Simulation summary

a Si dangling bond (backed by two Si and one O) near the interface of SiO2 on Si0.75Ge0.25(001) strained to Si, 0.7 Å into the Si0.75Ge0.25 from interface 2, total charge 0, reaction: Si-H + HF → Si-F + H2 by r²SCAN+rVV10 + transition-state theory with a kT/h prefactor (remark: one path at one site in one model; an end point may not be fully relaxed; not checked against measurements) → log10(k_f/s⁻¹) with zero-point energy correction at 125 °C -1.2, log10(k_f/s⁻¹) with zero-point energy correction at 400 °C 4.8
an O vacancy near the interface of amorphous Al2O3 on amorphous InGaZn4O7, 6.7 Å into the amorphous InGaZn4O7 from interface 2, total charge +2, reaction: H in the O vacancy + H on a nearby anion → the vacancy + H2 by HISS + transition-state theory with a kT/h prefactor (remark: one path at one site in one model; may include a change elsewhere in the stack; not checked against measurements) → log10(k_f/s⁻¹) with zero-point energy correction at 125 °C -5.1, log10(k_f/s⁻¹) with zero-point energy correction at 400 °C 2.5, log10 of the backward rate constant in s⁻¹, including ZPE correction, at 125 °C 5.3, log10 of the backward rate constant in s⁻¹, including ZPE correction, at 400 °C 8.6
a regular O atom near the interface of amorphous SiO2 on amorphous InGaZnO4, 1.3 Å into the amorphous InGaZnO4 from interface 1, total charge +1, reaction: O-H → H on another O, sought towards the channel's middle by HISS + transition-state theory with a kT/h prefactor (remark: one path at one site in one model; may include a change elsewhere in the stack; not checked against measurements) → log10(k_f/s⁻¹) with zero-point energy correction at 125 °C 3.8, log10(k_f/s⁻¹) with zero-point energy correction at 400 °C 7.7, log10 of the backward rate constant in s⁻¹, including ZPE correction, at 125 °C 5.3, log10 of the backward rate constant in s⁻¹, including ZPE correction, at 400 °C 8.7
N vacancy near the Si3N4/GaN interface, polar faces of GaN, 3.4 Å into the amorphous Si3N4 from interface 1, the Ga face, (0001), of GaN against Si3N4, total charge +1, reaction: the N vacancy + H2 → 2 H on its cations by r²SCAN + transition-state theory with a kT/h prefactor (remark: one path at one site in one model; not checked against measurements) → log10(k_f/s⁻¹) with zero-point energy correction at 125 °C 3.5, log10(k_f/s⁻¹) with zero-point energy correction at 400 °C 7.6, log10 of the backward rate constant in s⁻¹, including ZPE correction, at 125 °C -7.3, log10 of the backward rate constant in s⁻¹, including ZPE correction, at 400 °C 1.2